Simulation summary

According to r²SCAN-D4//ωB97X-D3(BJ), gaseous HfF4(thf) (name: tetrafluoro(tetrahydrofuran)hafnium) (remark: not checked against measurements) has a vertical ionization potential of 10.66 eV and an adiabatic ionization potential (cation consists of loosely bound fragments) of 9.68 eV.

According to CCSD(T)//ωB97X-D3(BJ), gaseous AlI3 (name: aluminium triiodide) has a vertical ionization potential of 9.59 eV and an adiabatic ionisation energy of 9.40 eV.

At the B2GP-PLYP-D3(BJ)//ωB97X-D3(BJ) level, gaseous Ti(NCO)4 (name: tetrakis(isocyanato)titanium) (remark: not checked against measurements) shows a vertical ionization potential of 10.80 eV, an adiabatic ionisation energy of 10.65 eV, an EA_vert of 2.14 eV, an adiabatic electron affinity (EA_a) of 2.81 eV and an anion vertical detachment energy of 3.46 eV.

According to PBE0-D3(BJ)//ωB97X-D3(BJ), gaseous Rh(NH2)2 (name: diamidorhodium) (remark: not checked against measurements) has a vertical ionization potential of 7.81 eV and an EA_vert of 0.98 eV.

According to B2GP-PLYP-D3(BJ)//ωB97X-D3(BJ), gaseous Ti(OEt)2 (name: diethoxotitanium) (remark: not checked against measurements) has a vertical ionization potential of 6.41 eV and an adiabatic ionisation energy of 6.21 eV.

At the r²SCAN-D4//ωB97X-D3(BJ) level, gaseous Al(tBu)3 (name: tris(tert-butyl)aluminium) (remark: this method's mean absolute error is over its lab check's limit) shows a vertical ionization potential of 7.65 eV.

According to r²SCAN-D4//ωB97X-D3(BJ), gaseous Si(NMe2)2(OMe) (name: bis(dimethylamido)(methoxo)silicon) (remark: not checked against measurements) has a vertical ionization potential of 6.70 eV, an adiabatic ionisation energy of 5.43 eV, an EA_vert of 0.15 eV, an adiabatic electron affinity (EA_a) of 0.92 eV and an anion vertical detachment energy of 1.76 eV.

According to CCSD(T)//ωB97X-D3(BJ), gaseous Mo(NH2)3 (name: triamidomolybdenum) (remark: not checked against measurements) has a vertical ionization potential of 8.17 eV, an adiabatic ionisation energy of 6.73 eV and an EA_vert of 0.31 eV.

At the ωB97M-V//ωB97X-D3(BJ) level, gaseous ZrMeCl2 (name: dichloro(methyl)zirconium) (remark: not checked against measurements) shows a vertical ionization potential of 7.63 eV, an adiabatic ionisation energy of 7.32 eV and an EA_vert of 1.00 eV.

At the CCSD(T)//ωB97X-D3(BJ) level, gaseous AuCl(NH3) (name: amminechlorogold) (remark: not checked against measurements) shows a vertical ionization potential of 9.23 eV, an adiabatic ionisation energy of 9.17 eV, an EA_vert of 0.42 eV, an adiabatic electron affinity (anion is a weakly bound complex of fragments) of 0.42 eV and an E(neutral) − E(anion) at the optimised anion geometry (weakly bound fragments) of 2.64 eV.

According to ωB97M-V//ωB97X-D3(BJ), gaseous TeCl(NHMe) (name: chloro(methylamido)tellurium) (remark: not checked against measurements) has a vertical ionization potential of 8.47 eV, an adiabatic ionisation energy of 8.13 eV, an EA_vert of 0.14 eV and an adiabatic electron affinity (EA_a) of 1.46 eV.

According to PBE0-D3(BJ)//ωB97X-D3(BJ), gaseous SbH2I (name: dihydridoiodoantimony) (remark: not checked against measurements) has a vertical ionization potential of 9.03 eV, an adiabatic ionisation energy of 9.01 eV and an adiabatic electron affinity (EA_a) of 1.36 eV.